Q: What does r2SCAN+SOC give for a neutral strontium vacancy defect (VSr) in Sr₂AuZn₄Al₃ in P4̄m2, No. 115 (relative to the pure elements, supercell of 40 atoms)?
A: The E_form is 2.99 eV.